{"compound": "Y5Te3", "space_group": "P63/mcm", "method": "r2SCAN+rVV10", "rigidity modulus [GPa]": 31.1, "Young's modulus (Y) [GPa]": 81.2, "Poisson's coefficient ν": 0.30, "density ρ [g/cm3]": 6.38, "hydrostatic bulk modulus [GPa]": 69.2, "universal elastic anisotropy index": 0.55}
{"compound": "Mo2Ni3Pt4", "space_group": "C2/m", "method": "r2SCAN", "rigidity modulus [GPa]": 112, "Young's modulus (Y) [GPa]": 296, "Poisson's coefficient ν": 0.32, "density ρ [g/cm3]": 15.5, "hydrostatic bulk modulus [GPa]": 271, "universal elastic anisotropy index": 0.82}
{"compound": "CaS (calcium monosulfide)", "space_group": "P63/mmc", "measured": "CaS (Fm-3m): bulk modulus = 56.7 GPa (298 K, isothermal); CaS (oldhamite, Fm-3m): density = 2.58 g/cm³ (specific gravity)", "method": "r2SCAN", "rigidity modulus [GPa]": 40.0, "Young's modulus (Y) [GPa]": 98.3, "Poisson's coefficient ν": 0.23, "density ρ [g/cm3]": 2.56, "hydrostatic bulk modulus [GPa]": 60.3, "universal elastic anisotropy index": 0.17}
{"compound": "KNbF6 (potassium hexafluoroniobate(V))", "space_group": "P42/mcm", "method": "r2SCAN", "rigidity modulus [GPa]": 3.7, "Young's modulus (Y) [GPa]": 10.6, "Poisson's coefficient ν": 0.42, "density ρ [g/cm3]": 3.05, "hydrostatic bulk modulus [GPa]": 21.8, "universal elastic anisotropy index": 5.2}